Calculated properties

In4NAs3 (Amm2), neutral As vacancy (site 2 of 2), 32-atom cell
functional: hybrid DFT (HSE06)
density of states within about 0.4 eV of the Fermi level: 0.081 states/eV per atom

LaYCu2(110) (Fm-3m), 5.0 Å thick layer
functional: DFT (r2SCAN)
density of states within about 0.2 eV of the Fermi level: 1.158 states/eV per atom